DFT results

Calculations on HBr(ads) on clean Ru(0001) (associative (non-dissociative) adsorption at 0.99 nm⁻²) with vdW-DF2 (remark: at best metastable, as a reacted form is lower in r2SCAN+rVV10) yield a shortest bond from adsorbate Br to surface Ru of 2.93 Å.